First-principles data

| Crystal | Symmetry | Case | Theory | Remark | Result |
|---|---|---|---|---|---|
| planar-constrained hexagonal h-Al0.67Sc0.33N with 2.08% of the cations replaced by Zn and 2.08% by Hf | - | zero pressure, one Al30Sc16HfZnN48 SQS | r2SCAN+rVV10 | - | average AIM (Bader) charge of Al 2.51 e; average AIM (Bader) charge of Sc 1.88 e; average AIM (Bader) charge of Zn 1.09 e; average AIM (Bader) charge of Hf 2.36 e; average AIM (Bader) charge of N -2.27 e |
| C dangling bond (backed by three C, a C on a Si site of the top layer) with added S near the interface of SiO2 on the polar faces of 4H-SiC (model 4) | - | in the 4H-SiC, 1.1 Å away from interface 1 with SiO2, Si face (0001) | HSE06 hybrid DFT | one site in one model; a lower structure may be missing; a nearby site is lower; a lower state of another sort isn't counted; its depth differs with its charge; this method missed its lab check | Et − Ev (+1/0), 4H-SiC 0.07 eV |
| stibnite Sb2S3 | - | Ta_Sb center, 4c site, 5-fold coordinated by sulfur, average site–S distance 2.70 Å | r2SCAN+rVV10 with HSE06 band edges | a lower state may be missing; such peaks were too low in GaN | PL peak position for radiative hole capture by the +1 charge state 1.06 eV |
| Al3Ti | I4/mmm | free-standing 1.37 nm thick (112) film, D022 structure, 6 atomic layers | PBEsol on rescaled r2SCAN geometries | not checked against measurements | energy per atom relative to the bulk crystal at 0 K 0.240 eV atom⁻¹; (E − E_bulk)/A at 0 K (A the nominal surface area) 1.69 J/m² |
| solid Cd(C17H29)2 (C17H29 has SMILES CC(C)(C)c1cc(C(C)(C)C)[c-](C(C)(C)C)c1) | - | P21/c molecular crystal with 2 formula units in the primitive unit cell | rev-vdW-DF2 | - | volumetric mass density 1.224 g cm⁻³; unique-axis lattice constant 11.432 angstrom |
| gaseous WF5(NHtBu) | - | name: (tert-butylamido)pentafluorotungsten | binary-encounter-Bethe (BEB) theory on G0W0 levels//ωB97X-D3(BJ) | not checked against measurements | electron-impact ionisation rate coefficient for Maxwellian electrons at kT = 2 eV 1.7e-16 m³/s; electron-impact ionisation rate coefficient for Maxwellian electrons at kT = 3 eV 2e-15 m³/s; electron-impact ionisation rate coefficient for Maxwellian electrons at kT = 5 eV 1.8e-14 m³/s; electron-impact ionisation rate coefficient for Maxwellian electrons at kT = 10 eV 1.2e-13 m³/s |
| hydroxylated monoclinic ZrO2(001), with 7.5 bridging OH per nm², after replacing 0.9 OH per nm² by Cl | - | 1.07 nm² cell | RPBE//r2SCAN+rVV10 | - | modification-induced vacuum level shift, measured against the potential deep inside the slab 0.33 eV |
| AlN(0001) with three F for every four top Al atoms | - | recoil ejection of Al from the surface, surface-normal outward recoil, Al with 3 Al-N / 2 Al-F bonds to the surface, 1.69 Å below the topmost atom, lateral cell 1.00 nm², 0 K | PBEsol on r2SCAN geometries | not checked against measurements | neutral Al removal energy at frozen geometry 13.87 eV |